Relaxed structures from a DFT study of the aqueous cleavage of the Si-H bond of Si(SiH3)2F-H (a cluster model of silicon) by water (helped by H3PO4); 3 further explicit waters

They can include metastable forms and fragments. Learned potentials proposed many of the starting structures.

The reactants' complex (1 F, 18 H, 8 O, 1 P and 3 Si atoms, singlet), relaxed in B3LYP-D4 in a continuum of water:
31
pbc="F F F"
F 2.842 -1.273 2.922
Si 1.648 -0.861 1.826
Si 1.964 -2.312 0.009
Si 1.932 1.438 1.464
H 0.418 -1.172 2.589
O 0.687 0.613 -2.408
O -2.177 -0.739 1.505
P -1.587 -0.28 0.136
O -2.3 1.086 -0.169
O -2.129 -1.379 -0.838
O -0.095 -0.152 0.088
O -0.82 -1.584 -3.052
O -1.23 2.515 -2.041
O -1.74 0.837 3.515
H 2.349 -1.566 -1.215
H 3.055 -3.286 0.301
H 0.73 -3.088 -0.273
H 0.714 2.184 1.879
H 2.218 1.738 0.039
H 3.073 1.962 2.27
H 1.633 0.746 -2.565
H 0.593 0.362 -1.456
H -2.013 -0.112 2.289
H -0.282 -2.391 -3.075
H -1.608 -1.489 -1.714
H -1.893 1.655 -0.915
H -0.172 -0.841 -2.975
H -0.481 1.937 -2.328
H -1.81 2.593 -2.815
H -1.016 1.45 3.303
H -2.502 1.409 3.703

The products' complex (1 F, 18 H, 8 O, 1 P and 3 Si atoms, singlet), relaxed in B3LYP-D4 in a continuum of water:
31
pbc="F F F"
F 0.629 1.608 -3.3
Si 0.839 1.194 -1.724
Si 3.168 1.095 -1.375
Si -0.359 2.801 -0.479
H -2.594 1.697 -3.077
O -2.288 -0.626 -1.018
O 0.747 -2.679 2.475
P 1.368 -1.567 1.578
O 2.886 -1.701 2.015
O 0.8 -0.203 1.743
O 1.298 -2.065 0.086
O 0.231 -0.33 -1.545
O -1.913 -0.107 1.618
O -1.811 -2.661 2.574
H 3.757 2.439 -1.607
H 3.781 0.121 -2.316
H 3.455 0.672 0.02
H -0.005 4.155 -0.979
H 0.007 2.708 0.956
H -1.822 2.597 -0.628
H -2.279 -0.37 -0.061
H -2.809 0.056 -1.469
H -0.283 -2.708 2.503
H 0.889 -1.411 -0.565
H -2.967 1.213 -3.531
H 3.495 -1.107 1.541
H -0.768 -0.448 -1.396
H -2.296 0.642 2.099
H -0.929 -0.012 1.685
H -2.214 -3.258 1.925
H -2.012 -1.745 2.254

An intermediate (1 F, 18 H, 8 O, 1 P and 3 Si atoms, singlet), relaxed in B3LYP-D4 in a continuum of water:
31
pbc="F F F"
F 1.198 0.763 0.426
Si 2.318 -0.616 -0.023
Si 3.736 -0.079 1.773
Si 2.761 0.29 -2.142
H 2.976 -1.971 -0.303
O -4.929 -1.166 -2.085
O -4.003 -0.777 0.295
P -2.583 -0.148 0.43
O -2.718 1.339 -0.05
O -2.375 -0.18 1.977
O -1.517 -0.87 -0.34
O 0.787 -1.561 0.222
O -0.142 0.798 2.779
O -0.522 2.419 -0.836
H 3.781 1.367 2.127
H 5.123 -0.522 1.456
H 3.308 -0.817 2.998
H 2.575 1.763 -2.243
H 1.877 -0.341 -3.164
H 4.168 -0.026 -2.521
H -4.871 -0.366 -2.632
H 0.326 0.197 3.379
H -4.346 -0.919 -0.654
H -1.854 1.773 -0.389
H 0.172 1.844 -0.445
H 0.841 -2.51 0.021
H -0.197 -1.215 0.028
H -1.482 0.193 2.319
H 0.402 0.821 1.96
H -4.411 -1.833 -2.566
H -0.399 2.351 -1.796

An intermediate (1 F, 18 H, 8 O, 1 P and 3 Si atoms, singlet), relaxed in B3LYP-D4 in a continuum of water:
31
pbc="F F F"
F 2.832 -2.474 -2.115
Si 1.882 -1.914 -0.756
Si 0.815 -0.305 -2.096
Si 0.758 -3.947 -0.394
H 3.091 -1.58 0.039
O 1.283 2.929 -0.337
O -3.639 -0.199 1.973
P -2.304 0.298 1.275
O -2.791 1.028 -0.023
O -1.463 1.182 2.14
O -1.648 -1.056 0.902
O 0.846 -1.202 0.853
O 1.048 1.157 1.609
O -1.456 3.046 -0.881
H -0.357 0.349 -1.465
H 0.356 -0.94 -3.363
H 1.769 0.777 -2.48
H 0.849 -4.375 1.032
H 1.266 -5.068 -1.232
H -0.692 -3.787 -0.7
H 1.806 2.678 -1.117
H 1.21 1.797 0.851
H -4.273 0.508 2.183
H -2.227 1.824 -0.339
H -1.775 3.867 -0.475
H 1.093 -1.691 1.655
H -0.586 -1.12 0.872
H 0.069 1.269 1.875
H 1.064 0.153 1.239
H 1.663 3.771 -0.034
H -0.488 3.023 -0.694

An intermediate (1 F, 18 H, 8 O, 1 P and 3 Si atoms, singlet), relaxed in B3LYP-D4 in a continuum of water:
31
pbc="F F F"
F 1.226 0.831 0.524
Si 2.327 -0.705 0.025
Si 3.743 0.068 1.737
Si 2.585 0.198 -2.126
H 3.07 -2.011 -0.291
O -4.953 -0.952 -2.138
O -3.853 -0.994 0.155
P -2.494 -0.293 0.363
O -2.636 1.177 -0.101
O -2.225 -0.411 1.877
O -1.391 -0.981 -0.468
O 0.864 -1.556 0.404
O -0.169 0.704 2.75
O -0.516 2.37 -0.706
H 4.046 1.523 1.628
H 5.048 -0.652 1.774
H 3.093 -0.136 3.065
H 2.291 1.652 -2.262
H 1.704 -0.518 -3.095
H 3.989 -0.019 -2.582
H -5.071 -0.043 -2.461
H 0.308 0.14 3.38
H -4.276 -0.961 -0.785
H -1.755 1.681 -0.379
H 0.2 1.815 -0.303
H 0.968 -2.517 0.323
H -0.441 -1.195 -0.057
H -1.353 0.046 2.266
H 0.417 0.768 1.952
H -4.396 -1.384 -2.806
H -0.352 2.356 -1.663
